When A15 Mo3Al (space group Pm-3n) is calculated with linear response in PBEsol, the electron-phonon coupling parameter λel-ph is 0.29.
When BeZrSi (space group P6₃/mmc) is calculated with linear response in PBEsol, the electron-phonon coupling parameter λel-ph is 0.11.
When MoH₂ (space group Fm3̄m) is calculated with linear response in r2SCAN, the electron-phonon coupling parameter λel-ph is 0.98.
We ran linear response in PBEsol on ZnRh₂B₂ (space group I4/mmm) and found that its electron-phonon coupling parameter λel-ph is 0.17.